Pd5AuSn2 [Amm2]; PBEsol; a 4.630 Å; unit cell dimension b 5.723 Å; unit cell dimension c 9.701 Å; crystallographic density Dx 12.49 g/cm3; average nearest-neighbor distance 2.783 Å
CdInAlO4 [R3m]; PBEsol; elastic stiffness constant C13 127.2 GPa; elastic stiffness constant C33 291.0 GPa; elastic stiffness constant C44 23.62 GPa; νH 0.390; isotropic aggregate VP 5.901 km/s; transverse elastic wave velocity in the polycrystal 2.507 km/s